Simulation summary

Crystal	System	Functional	Remark	Result
Ru(0001) (bare) vs. AlN(0001) (top Al sites: 3/4 NH₂, 1/4 NH₃)	initial uptake of bis(ethylcyclopentadienyl)ruthenium after the inhibitor butylphosphonic acid (100 Pa; a layer with a one-molecule gap in each cell wherever it stays), precursor pressure at the surface 10 Pa	transition-state theory on rev-vdW-DF2//r²SCAN+rVV10 (no better than guessing on published processes)	this method missed its lab check on sticking probabilities; first steps on ideal surfaces, not a film's selectivity; this approach missed its lab check on selectivity; uptake on AlN may be too low; uptake on Ru(0001) is rough	log10 uptake rate on Ru(0001) minus log10 uptake rate on AlN at 150 °C 14.7; log10 uptake rate on Ru(0001) minus log10 uptake rate on AlN at 250 °C 11.7
(110) surface of ZnF₂	reaction Zn* + 2 F* + HCOOH(g) → Zn vacancy + ZnF(HCOO)(g) + HF(g) at a top Zn atom (originally bonded to 5 F), surface unit cell of 1.65 nm²	rev-vdW-DF2//r²SCAN+rVV10	r2SCAN+rVV10 missed its lab check on which materials etch	energy of the overall reaction per atom removed 3.00 eV